First-principles data

α-molybdenum diboride (space group P6/mmm), N-for-B substitution, 2.78% N by HSE06 → density of states within about 0.4 eV of the Fermi energy 0.305 states/eV per atom
CdZn3S3Se (space group P3m1), neutral Zn-on-Cd antisite (next to 1 S and 3 Se), 48-atom cell by OFR2 → calculated largest energy gap near the Fermi level 1.030 eV, calculated occupied-unoccupied gap 1.030 eV
SnFe5 (space group P-3m1) by PBEsol → volume per atom 12.4 Å^3/atom
scheelite rubidium perrhenate, (001) surface, 13.0 Å film by PBEsol → ionisation energy 7.54 eV
Sn2GeSi (space group Pm), neutral native Sn interstitial, 24-atom cell, from the pure elements by optPBE-vdW (remark: doubtful: it includes the strain energy of another functional's geometry) → formation energy E_f 2.26 eV
PdNb4Ta5 (space group P4/mmm), (110) surface, 9.3 Å film by r²SCAN+SOC → surface energy per unit area 2.36 J m-2
AgAuMg2Ba (space group I4mm), (100) surface, 6.7 Å film by PBEsol → surface energy per unit area 0.75 J m-2
CaRh2B2 (space group Fddd), neutral Ca-on-Rh antisite, 30-atom cell by r2SCAN → density of states within about 0.4 eV of the Fermi energy 0.303 states/eV per atom
cinnabar-type mercury(II) selenide, Bi-for-Hg substitution, 1 in 12 by r²SCAN+SOC (remark: doubtful: it includes the strain energy of another functional's geometry) → substitutional energy 1.06 eV
Fe3Mn2 (space group C2/m) by PET-OMat-S (machine-learned potential) → formation energy per atom 0.06 eV/atom
Au4Pd3Y (space group Immm) by PBEsol → volume per atom 16.9 Å^3/atom
gray tin (elemental tin), substitutional Rh dopant, 1 in 32 by PBEsol → substitutional energy 0.98 eV
zinc-blende ZnS (space group F-43m), Te-for-S substitution, 1 in 16 by HSE06 → calculated largest energy gap near the Fermi level 3.079 eV, calculated occupied-unoccupied gap 3.079 eV; vs measured: undoped ZnS (β, zincblende, F-43m): band gap 3.84 eV
Rb3CsTeSSe4 (space group Cm) by MACE-MPA-0 (machine-learned potential) → volume per atom 38.2 Å^3/atom
scrutinyite-type tin(IV) oxide, Lu-for-Sn substitution, 1 in 8 by optPBE-vdW → cell spin magnetic moment 1 μB, maximum spin magnetic moment on a single atom 0.134 μB
PtFe2B2 (space group P4/mbm) by LDA → total magnetic moment per atom 0.76 μB/atom